Simulation summary

r2SCAN predicts that tellurium at the sulfur position (Te_S) (site 2 of 3) in a sheet of HfPt2S3Se3 (1 out of 9) has a substitutional energy of -0.06 eV.
r²SCAN+SOC gives cadmium at the aluminum position (Cd_Al) in tetragonal W2MoAl (P42/mmc) (1 out of 8) (remark: doubtful: it includes the strain energy of another functional's geometry) a substitutional energy of 2.43 eV.
optPBE-vdW gives scandium at the tantalum position (Sc_Ta) in C15 TaV2 (Fd-3m) (1 out of 8) a substitutional energy of 1.36 eV.
LDA predicts that oxygen at the carbon position (O_C) in V2AlC MAX phase (P63/mmc) (1 out of 8) (remark: doubtful: it includes the strain energy of another functional's geometry) has a substitutional energy of -2.72 eV.